Computed values

* Cs2IBr in Fm-3m, (001)-plane biaxial strain: -0.8%: DFT (PBE) lowest zone-centre optic mode frequency (negative when imaginary) 47.11 cm^-1